CuHg2BSe4 (I-4), Al substituting for B, 1 in 5 by DFT (LDA) (remark: doubtful: it includes the strain energy of another functional's geometry) -> substitution energy -1.9 eV
Ti6O (Cmmm) by DFT-PBEsol -> density of states within about 0.2 eV of the Fermi level 0.756 states/eV per atom
K5LiSb2 (R-3m), (10-10) surface, 5.1 Å film by DFT (r2SCAN) -> surface energy 0.3 J/m2
HfAuAg, (110) film, about 8 Å thick by HISS -> work function 4.5 eV
Cu5Si (Cm), neutral Cu vacancy (site 1 of 5), 36-atom cell, Cu-rich by DFT (LDA) (remark: doubtful: it includes the strain energy of another functional's geometry) -> formation energy 0.9 eV
Hf2WTiTe8 (C2/m) by hybrid DFT (HSE06) (remark: doubtful: it includes the strain energy of another functional's geometry) -> formation energy -0.6 eV/atom
MgVI4 (R-3m) by r2SCAN+rVV10 -> largest spin moment on one atom 2.820 μB
LaHCl2 (R3m), two-dimensional structure, layer count 1 by HSE06+D3 -> calculated smallest direct gap 6.090 eV
GdFeO3-type BiMnO3, (001) surface plane, 10.8 Å thick film by BEEF-vdW -> work function 4.6 eV
Ta5Ti3Si8 (Cm) by hybrid DFT (HSE06) -> formation energy -0.6 eV/atom
Hf2RuGe2 (P4/mbm) by SevenNet-0 (machine-learned potential) -> volume 17 Å³/atom
NaAlP2Se6, neutral Al-on-Na antisite in a sheet, 40-atom cell, from the pure elements by SevenNet-0 (machine-learned potential) -> formation energy 0.6 eV
CuInSTe (Cc) by DFT-PBEsol -> shear modulus (Hill average) 23.48 GPa, Young's modulus (Hill average) 62.51 GPa, Poisson's ratio (Hill average) 0.331, longitudinal speed of sound in a polycrystal 4.051 km/s, transverse speed of sound in a polycrystal 2.035 km/s
MgHg2Se3 (Imm2), (100) surface plane, 4.3 Å thick film by hybrid DFT (HSE06) -> surface energy 0.2 J/m2
K2NiF4-type Ca2SiO4 (I4/mmm), (001) surface plane, 11.6 Å thick film by HISS -> electron affinity 0.6 eV
Rh4NiPt3Ge4 (P-43m) by PET-OMat-S (machine-learned potential) -> transverse speed of sound in a polycrystal 2.316 km/s, elastic Debye temperature 307.7 K
PbO2 (Pnnm), F on the O site, 1-in-16 replacement by hybrid DFT (HSE06) -> substitution energy -2.3 eV
B19 MoRh, (100) surface plane, 6.6 Å thick film by DFT-PBEsol -> surface energy 2.8 J/m2
ZrSnO4 (C2/c) by DFT (r2SCAN) -> formation energy -2.7 eV/atom
PtNi4CuAl6 (P4mm), neutral antisite Al on the Ni sublattice (site 1 of 4), 24-atom host supercell, chemical potentials taken from the elemental phases by DFT (r2SCAN) -> formation energy 2.0 eV
GaAl4AsSb4 (R3m), (11-20) surface plane, 4.3 Å thick film by hybrid DFT (HSE06) -> electron affinity 3.5 eV
WSSe (Pnma), two-dimensional structure, layer count 1 by rMS-RPBEl (remark: doubtful: it includes the strain energy of another functional's geometry) -> formation energy -0.6 eV/atom
ZrNi2Si2 (P4/nmm), W on the Zr site, 1-in-8 replacement by MACE-MPA-0 (machine-learned potential) -> substitution energy 3.4 eV
Mg4Ag2Au4InHg (P2/m) by GAM -> formation energy -0.2 eV/atom
TaMo2S6 (Cm), two-dimensional structure, layer count 1 by r2SCAN+D3(BJ) -> work function 6.0 eV
CrTiHfN3 (Cm), Mn substituting for Ti (site 1 of 2), 1 in 6 by hybrid DFT (HSE06) -> density of states within about 0.4 eV of the Fermi level 0.174 states/eV per atom, spin polarisation near the Fermi level -48.86 %, net spin moment of the cell 17.19 μB, largest spin moment on one atom 3.886 μB
SnGeSb4Te8 (Pm) by rVV10 -> bulk modulus 33 GPa
ScRh2CoC (P4/mmm), Fe on the Co site, 1-in-6 replacement by DFT (r2SCAN) -> density of states within about 0.4 eV of the Fermi level 0.380 states/eV per atom, spin polarisation near the Fermi level -12.55 %, net spin moment of the cell 1.74 μB, largest spin moment on one atom 1.845 μB
PdPtGe (P31m), Ga on the Ge site (next to 6 Pd and 3 Pt), 1-in-9 replacement by rMS-RPBEl (remark: doubtful: it includes the strain energy of another functional's geometry) -> substitution energy -0.1 eV
BaMgSi (Pnma) by hybrid DFT (HSE06) -> calculated band gap 0.4 eV
DyTaO4 (P2/c) by DFT-PBEsol (remark: not the ground state) -> largest spin moment on one atom 4.853 μB
Ti5Te4 (I4/m), Mn on the Ti site (12-fold site), 20% Mn substitution by hybrid DFT (HSE06) -> net spin moment of the cell 1.27 μB, largest spin moment on one atom 3.695 μB